According to AM05, a (10-10)-oriented film of In2La6Sb (~8 Å thick, indexed on the ordered crystal's axes, outermost In replaced by Ga) has a work function of 2.14 eV. At the HISS+SOC level, the Ti_Sb defect in a sheet of Cu2S5Sb2 (1 of 8 replaced) (remark: doubtful) shows a work function of 6.66 eV.